Calculated properties

With r2SCAN+U, we obtain for monoclinic Mg2NiSbO6 (#11) a TC of 8.3 K, a magnetic ordering temperature in the mean-field approximation of 56 K, a Curie–Weiss θ of 56 K and an energy width of the spin-wave spectrum of 60 meV.
Calculations on the 193Ir Mössbauer resonance in monoclinic MnIrSb6 (#12) with r2SCAN+rVV10 yield a δIS (Ir, rel. to Ir metal) of -0.45 mm/s.
With r2SCAN, we obtain for BaPtAs2 (Cmcm) an average Ba Bader charge of 1.32 e, an average Pt Bader charge of -0.65 e and an average As Bader charge of -0.34 e.
Calculations on monoclinic Tl2PmDyS4 (#10) with r2SCAN+rVV10 shifted to the HSE06 gap yield a zero-frequency electronic refractive index of 2.59, an ε∞ of 6.68, a n(589 nm) of 2.77, a birefringence Δn at long wavelengths of 0.059, a birefringence value (Δn) at λ = 589 nm of 0.075 and an E_onset (direct absorption, α = 1/μm) of 3.09 eV.